## HfO2 (polar orthorhombic, No. 29) doped with Al on 3.12% of cation sites and F on 1.56% of anion sites, mechanically free, single SQS configuration Hf31AlO63F, uniform polarization flip, spacer layers turn polar and polar layers turn into spacers
HSE06 on r²SCAN+rVV10 geometries results
remark: not checked against measurements; may be too low, as this method's own top may lie elsewhere
ferroelectric switching energy barrier: 38.3 meV per formula unit

## pristine TiN(100), reaction Ru(EtCp)(dmpd) → Ru(EtCp)* + dmpd* (Ru(EtCp)(dmpd) = (2,4-dimethylpentadienyl)(ethylcyclopentadienyl)ruthenium) at a full inhibitor layer of acetylacetone (enol) (bound by Hacac → C5H7O2* + ½ H2; 3.4 per nm²), less one molecule per cell,, cell footprint 1.78 nm², gas pressure set to 10 Pa
transition-state theory on r²SCAN+rVV10 results
remark: not checked against measurements; from a constrained structure, not a true saddle; with estimated vibrations
log10 of the reaction probability at 250 °C: -48.2

## β-Si3N4(0001) with 6.0 NH2 and 6.0 NH per nm², after replacing 0.7 NH2 per nm² by Cl, 1.50 nm² cell
r²SCAN+rVV10 results
Q_Bader (mean) of added Cl bound to 1 Si: -0.81 e
mean Cl-Si bond length for added chlorine bonded to 1 Si: 2.107 Å

## amorphous Ga-Zn oxide (Ga:Zn = 1:1), O vacancy (charge +1; the missing O was bonded to 1 Ga and 2 Zn; nearest metals Ga at 1.6 Å, Zn at 1.9 Å, Zn at 1.9 Å, Zn at 3.4 Å and Zn at 3.5 Å)
DFT (r2SCAN) results
remark: not checked against measurements; a learned potential made the glass; this form is never the stable one in HSE06
rms EPR linewidth ΔB_rms (whole pattern, In, Ga and H hyperfine structure): 27.3 mT
square root of the second central moment of the full EPR spectrum due to In, Ga and H hyperfine interactions without the nucleus contributing most: 5.4 mT
spin-density participation ratio normalised to a cell of about 160 atoms: 0.073

## amorphous phase of In-Ga-Zn-O with 1:3:6 cation stoichiometry, Ga atom (bonded to 4 O; 3.88 Å from the defect) at an O vacancy (charge +2; the missing O was bonded to 1 In and 3 Zn; nearest metals Zn at 2.2 Å, In at 2.4 Å, Zn at 2.8 Å, Ga at 3.0 Å and Zn at 3.0 Å)
HSE06 on r²SCAN geometries results
remark: such values missed their lab check; a learned potential made the glass
⁷¹Ga quadrupole coupling C_Q (eQV_zz/h): -9.9 MHz

## gaseous Al(Me-amd), name: (N,N'-dimethylacetamidinato)aluminium
r²SCAN-D4//ωB97X-D3(BJ) results
remark: not checked against measurements; the ion is at best metastable
vertical photodetachment energy of the anion: 0.56 eV

## 2×1-reconstructed Si(100) slab with both atoms of every dimer singly Cl-terminated, surface Si atom (bonded to 3 Si, and to C of the adsorbate; 1.8 Å below the adsorbate-free surface's top heavy atom) beside intact adsorbed 1,3-dimethylimidazol-2-ylidene, adsorbed at an areal density of 0.85/nm²
r²SCAN+rVV10 results
remark: a bond of the surface opens
min. Si-Si bond distance: 2.37 Å
d_max(Si–Si): 2.41 Å
interatomic distance of the Si-C bond (substrate to adsorbate): 1.91 Å

## reaction Ti(CH3CH(CH3)O)(CH3C(CH3)O)* → Ti(CH3CH(CH3)O)* + CH3C(CH3)O* on Si-terminated C49-TiSi2(021) (axes a < c < b)
RPBE//rev-vdW-DF2 results
remark: this method puts whole depositions too far uphill; the surface itself rearranges
surface reaction energy ΔE, each adsorbate in its own cell: 0.38 eV